Computed values

When gaseous TeH (name: tellurium monohydride) is calculated with CCSD(T)//ωB97X-D3(BJ) (remark: not checked against measurements), the IP_vert is 9.00 eV, the first adiabatic ionization energy is 9.00 eV, the vertical electron affinity (VEA) is 1.99 eV and the anion vertical detachment energy is 2.00 eV.
When the reaction [C2H5O]* + Ru(tmm)(CO)3 → [C2H5O]Ru(tmm)(CO)2* + CO (Ru(tmm)(CO)3 = tricarbonyl(trimethylenemethane)ruthenium) at a full inhibitor layer of ethanol (bound by EtOH + OH* → C2H5O* + H2O; 5.4 per nm²) on amorphous Al2O3 with 7.2 OH per nm² (1.11 nm² cell, gas at 10 Pa) is calculated with transition-state theory on rev-vdW-DF2//r²SCAN+rVV10 (remark: not checked against measurements; one patch of a glass that a learned potential made; the slab has a lower form; with estimated vibrations), the Arrhenius activation energy E_a with the adsorbed state as initial state, T = 250 °C is 2.11 eV, the log10 of the forward rate constant from the adsorbed state (s⁻¹) at 250 °C is -8.3, the log10 k_r (reverse reaction, k_r in s⁻¹) at 250 °C is 12.3 and the log10 of the reactive sticking coefficient at 250 °C is -22.4.
We ran RPBE on rescaled r²SCAN geometries on a suspended (0001)-oriented film, 2.99 nm in thickness, of Ru (ruthenium) (#194) (14 atomic layers thick, top surface covered by an ordered oxygen overlayer at 7.9 atoms nm⁻², T = 300 K, current ∥ [11-20]) (remark: not checked against measurements; a slightly lower magnetic state may exist) and found that its width-normalized ballistic conductance is 49.4 G₀/nm, its area-specific ballistic conductance G_bal/A is 1.27 ×10¹⁵ S/m², its ballistic conductance per unit area relative to bulk is 0.885, its (σ/τ)/(σ/τ)_bulk at equal constant τ is 0.682 and its ballistic conductance ratio G/G_clean (same crystallographic direction) is 0.858.
When gaseous PtF3⁻ (singlet, anion of: platinum trifluoride) is calculated with ωB97X-D3(BJ), the harm. freq. (mode 1/6, ascending) is 97 1/cm, the harm. freq. (mode 2/6, ascending) is 194 1/cm, the harm. freq. (mode 3/6, ascending) is 202 1/cm, the harm. freq. (mode 4/6, ascending) is 527 1/cm, the harm. freq. (mode 5/6, ascending) is 541 1/cm and the harm. freq. (mode 6/6, ascending) is 579 1/cm.